Calculations on Ga₂Ni₂RuFeMn₂ (P-4m2) with DFT (LDA) yield a net spin moment of 0.98 μB per atom.

Calculations on Mn₂La₃Sb₃O₁₄ (R-3m) with BEEF-vdW yield a net spin moment of 0.45 μB per atom.

With HSE12s, we obtain for the (001) surface of MnPt3Cu (Cmcm) (7.7 Å film) (remark: not the ground state) a net spin moment of 1.02 μB per atom.

Calculations on AlCr₃Mn₂Se₈ (R-3m) with DFT-PBEsol yield a net spin moment of 1.36 μB per atom.

With DFT-r2SCAN, we obtain for Fe3Ge2 (R-3m) a net spin moment of 1.34 μB per atom. In the lab, Fe1.5Ge (alloy, Ni2In type, P63/mmc) shows a saturation moment per atom of 0.84 μB.

With DFT-PBEsol, we obtain for ULa₃As₄ (Pm-3m) a net spin moment of 0.33 μB per atom.

Calculations on the (010) face of Mn₂ScYCSi₂ (Cm) (5.5 Å film) with r2SCAN+rVV10 yield a net spin moment of 0.83 μB per atom.

With DFT-r2SCAN, we obtain for the (100) face of NiCo₅Ir (I4mm) (6.3 Å film) a net spin moment of 1.57 μB per atom.